First-principles data

* Si (space group Fd-3m), interstitial La at the perfect screw dislocation, Burgers vector 1/2⟨110⟩, line along ⟨110⟩, core structure: glide set, reconstructed with a double period, one defect per 15.4 Å of line: r2SCAN (remark: this method missed its lab check; the clean core has a lower form, which was corrected for) binding energy to the dislocation (positive if they attract, charge +1) 3.49 eV, binding energy to the dislocation (positive if they attract, charge 0) 3.50 eV
* germanium (Ge) (space group #227), S substituting for Ge at the Lomer dislocation, Burgers vector 1/2⟨110⟩, line along ⟨110⟩, glide plane (001), core structure: 5/7 ring, one defect per 16.1 Å of line: HSE06 on r2SCAN geometries (remark: the same calculation in r2SCAN missed its lab check in Si; may be much too strong, as the cell's other dislocations add to the shear; an electronic state is unsure; the crystal between the cell's cores is strongly sheared) binding energy to the dislocation (positive if they attract, Fermi level 0.05 eV above the valence band) 1.08 eV, binding energy to the dislocation (positive if they attract, Fermi level 0.14 eV above the valence band) 1.08 eV